Computed values

* zinc-blende Si₀.₅Ge₀.₅, C incorporated on the Si sublattice complexed with a Ge monovacancy (C_Si–V_Ge), ordered alloy, total magnetic moment 1 μB for q = -1 and 0 μB for q = -2: DD-r²SCAN (remark: the same atoms are lower as another defect; such barriers missed their lab check, and real ones can be far lower) classical electron-capture energy barrier from the crossing of the configuration-coordinate curves, initial charge -1 0.02 eV, Marcus barrier for electron capture in charge state -1 0.01 eV, ΔEb for h⁺ capture (Marcus), initial charge state -2 0.88 eV
* N₃Nb₄ in I4/mmm, Au incorporated on the Nb sublattice (Au_Nb), most stable of the symmetry-inequivalent sites, chemical-potential limits from the pure elements or the onset of spontaneous vacancies, other compounds neglected: PBEsol on r²SCAN geometries (remark: not checked against measurements) solution energy of Au under Nb-rich conditions, relative to bulk Au 3.91 eV, solution energy of Au under N-rich conditions, relative to bulk Au 1.87 eV